Computed values

1. scheelite-type CaWO₄: r2SCAN's harmonic phonons band gap shift due to zero-point motion in a fixed cell, with phonons from r2SCAN -689 meV, band gap renormalization at 300 K (fixed lattice, r2SCAN phonons) -850 meV
2. In₇AlSb₈ [F4̄3m]: the study of doping limits (r2SCAN+rVV10, against HSE06's band edges) n-type pinning energy below the CBM -0.57 eV
3. YNi₄Si [Cmmm], (110) slab: r2SCAN (remark: on the Ni side of (110), with the saddle 0.24 eV below the gas) kinetic barrier to dissociative adsorption of H₂ gas with the r2SCAN meta-GGA 0 eV
4. Sr₂FePdO₆ [I4/m]: r2SCAN E_form -1.9 eV/atom